With r2SCAN+rVV10 on r2SCAN geometries, we obtain for the recoil ejection of F from the surface of AlN(0001), with NH2 on three in four of the top Al atoms and NH3 on the rest, then modified (NH2 replaced by F: 1.0 per nm²) (F atom 0.80 Å below the topmost atom, with 1 F-Al bond to the surface, recoil along the outward surface normal, 1.00 nm² cell, 0 K) (remark: not checked against measurements) a frozen-atom removal energy (to take neutral F far away with every atom frozen) of 7.46 eV.
With r2SCAN ΔSCF on r2SCAN+rVV10 geometries, we obtain for a surface Ga atom (bonded to 3 O, and to F of the adsorbate; 0.3 Å below the adsorbate-free surface's top heavy atom; one of 2 alike) beside reacted SiF4 (split into F3Si (on Ga and O) and F (on Ga)) on clean β-Ga₂O₃(010) surface (surface coverage 0.73 nm⁻²) (remark: its lab check passed, but had no case like this; the surface is metastable, as it has a lower form; its calibration, in a metal, may not carry over; other products may be lower) a core-level Ga 2p3/2 binding energy (from the vacuum level of the adsorbate-free surface, calibrated to one measured line) of 1123.61 eV.